DFT results

formula  symmetry  functional  volume [Å^3/atom]
InNaO  P-42m  MACE-MPA-0 (machine-learned potential)  22